## rhombohedral AgCoO2 (R-3m), cell parameters taken from NaCoO2
LDA results
bulk modulus: 333 GPa

## trigonal Hg2S3SeZn2 (P3m1)
Stillinger-Weber (force field) results
bulk modulus: 76 GPa

## orthorhombic AlF7Na2Ni (Imma)
PBEsol results
bulk modulus: 69 GPa

## rhombohedral Ga3O6Sc (R3), cell parameters taken from Ga3AlO6
MACE-MPA-0 (machine-learned potential) results
bulk modulus: 269 GPa

## rhombohedral ordered PbGe0.5Si0.5 (R3m)
PBE results
bulk modulus: 38 GPa

## orthorhombic ordered Al0.8In0.2N (Immm)
PET-OMat-S (machine-learned potential) results
bulk modulus: 220 GPa

## diamond cubic Si (Fd-3m)
PBE results
bulk modulus: 89 GPa
measured: bulk modulus = 97.8 GPa

## purple plague (AuAl2) (Fm-3m)
SevenNet-0 (machine-learned potential) results
bulk modulus: 107 GPa